DFT results

When InMe3 adsorbed on amorphous SiO2 with 4.1 OH per nm² (not dissociated, surface concentration 0.69E14 cm-2) is calculated with r2SCAN+rVV10 (remark: this method missed its lab check; one small patch, and a learned potential made the glass; the surface is metastable, as it has a lower form), the adsorption energy (negative if bound) is -0.85 eV.